First-principles data

Formula  Symmetry  System  Method  Remark  Result
Al1 Ga1 Sb2  P-4m2  B-for-Sb substitution (B(Sb)), ordered alloy  DD-RSH-CAM + a hydrogenic model with r2SCAN's band mass  spin-orbit coupling matters here, and is left out  (0/1-) thermodynamic transition level above the valence band edge 0.02 eV; (0/1-) thermodynamic transition level below the conduction band edge 1.14 eV; (1-/2-) thermodynamic transition level above the valence band edge 0.09 eV; (1-/2-) thermodynamic transition level below the conduction band edge 1.07 eV
lone Si atom on free-standing monolayer h-BN with a four-atom defect hole consisting of one B site and its three neighbouring sites  -  -  transition-state theory on RPBE-D3(0) on r2SCAN+rVV10 geometries  not checked against measurements; bonds of the sheet break open; only between two bound sites, not for getting free; leaving the opening costs more; rough, by a factor of ten or more; no tunnelling  lg(k_cross/s⁻¹) for the barrier through the sheet (from the landing site, 25 °C) -13.0; lg(k_cross/s⁻¹) for the barrier through the sheet (from the landing site, 400 °C) 1.3